HSE12s predicts that neutral Va$_{\mathrm{V}}$ (site 3 of 4) in trigonal Au1 Ta3 V8 (space group P3m1) (simulation box of 36 atoms) has a density of states within about 0.4 eV of the Fermi energy of 0.752 states/eV per atom.

DFT (PBEsol) predicts that neutral N$_{\mathrm{C}}$ (site 1 of 2) in orthorhombic ordered Hf$_{0.5}$Ti$_{3.5}$CN (space group Pmm2) (simulation box of 36 atoms) has a density of states within about 0.4 eV of the Fermi energy of 0.569 states/eV per atom.